When BaCl<sub>2</sub>·2H<sub>2</sub>O in P2<sub>1</sub>/c is calculated with r2SCAN, the Pugh's ratio B/G is 2.59, the compressional wave velocity is 3.93 km/s, the transverse wave speed c<sub>T</sub> is 1.98 km/s, the mean sound speed is 2.22 km/s, the Debye temperature θ<sub>D</sub> is 272 K and the minimum phonon thermal conductivity is 0.74 W/(m·K).